Simulation summary

## Li4Na2HgPb [P4/mmm], +1.6% biaxial strain in the (001) plane
BLYP results
near-Fermi-level density of states (DOS, window half-width ≈ 0.2 eV): 0.431 states/eV per atom
E_strained − E_unstrained: 1.345 meV atom⁻¹
avg. in-plane stress (+ = tension): 0.682 GPa

## HfMoTe₄ [P6̄m2], lattice fixed to that of TiMoTe₄
GGA-PBEsol results
near-Fermi-level density of states (DOS, window half-width ≈ 0.2 eV): 0.331 states/eV per atom

## eta2-AlCu
DFT-LDA results
near-Fermi-level density of states (DOS, window half-width ≈ 0.2 eV): 0.198 states/eV per atom

## Ni₃Sb [Pm3̄m]
GGA-PBE results
near-Fermi-level density of states (DOS, window half-width ≈ 0.2 eV): 0.913 states/eV per atom
average electron speed at the Fermi level: 2.593 10⁵ m/s
polycrystalline shear modulus in the Voigt-Reuss-Hill approximation: 62.10 GPa
Young's modulus (Voigt–Reuss–Hill average): 165.6 GPa
elastic stiffness constant C11: 240.6 GPa
elastic stiffness constant C12: 128.0 GPa

## CaV₂As₂ [P3̄m1]
rSCAN results
near-Fermi-level density of states (DOS, window half-width ≈ 0.2 eV): 0.432 states/eV per atom

## MnHg [Pm3̄m], lattice fixed to that of MnZn
GGA-PBEsol results
near-Fermi-level density of states (DOS, window half-width ≈ 0.2 eV): 0.752 states/eV per atom
average electron speed at the Fermi level: 2.804 10⁵ m/s
degree of spin polarisation around EF: -60.35 %
elastic stiffness constant C11: 343.8 GPa
elastic stiffness constant C12: 391.0 GPa
elastic stiffness constant C44: 216.5 GPa

## CaMnSbBr [Pmm2]
GGA-PBEsol results
remark: not the ground state; doubtful
near-Fermi-level density of states (DOS, window half-width ≈ 0.2 eV): 0.232 states/eV per atom
degree of spin polarisation around EF: -40.79 %

## CaAl₂Si₂ [P3̄m1], +1% (0001) biaxial strain
GGA-PBE results
near-Fermi-level density of states (DOS, window half-width ≈ 0.2 eV): 0.141 states/eV per atom
E_strained − E_unstrained: 1.979 meV atom⁻¹
avg. in-plane stress (+ = tension): 1.520 GPa

## TiMo₂CrB₄ [Amm2], +2% (100) biaxial strain
GGA-PBEsol results
near-Fermi-level density of states (DOS, window half-width ≈ 0.2 eV): 0.564 states/eV per atom
degree of spin polarisation around EF: 5.85 %
maximum atom-resolved spin moment: 0.388 Bohr magnetons

## RbAuTe2 [P63/mmc]
GGA-PBE results
near-Fermi-level density of states (DOS, window half-width ≈ 0.2 eV): 1.015 states/eV per atom

## GaAlBi2 [P3m1]
PBEsol+D3(BJ) results
remark: doubtful
near-Fermi-level density of states (DOS, window half-width ≈ 0.2 eV): 0.034 states/eV per atom

## Ta₃Si [Pm3̄n], lattice fixed to that of V₃Si
WC results
near-Fermi-level density of states (DOS, window half-width ≈ 0.2 eV): 0.746 states/eV per atom

## Ru₅Pt₃ [P6̄m2], +0.8% (0001) biaxial strain
SCAN results
near-Fermi-level density of states (DOS, window half-width ≈ 0.2 eV): 1.077 states/eV per atom

## MoNiSi [F-43m]
GGA-PBEsol results
near-Fermi-level density of states (DOS, window half-width ≈ 0.2 eV): 1.041 states/eV per atom
average electron speed at the Fermi level: 1.978 10⁵ m/s
degree of spin polarisation around EF: 21.59 %
maximum atom-resolved spin moment: 0.837 Bohr magnetons

## CrSnS₄ [Cmmm]
GGA-PBEsol results
near-Fermi-level density of states (DOS, window half-width ≈ 0.2 eV): 0.494 states/eV per atom
degree of spin polarisation around EF: 67.82 %
maximum atom-resolved spin moment: 2.229 Bohr magnetons

## tungsten diarsenide [C2/m], lattice fixed to that of NbAs₂
GGA-PBE results
near-Fermi-level density of states (DOS, window half-width ≈ 0.2 eV): 0.492 states/eV per atom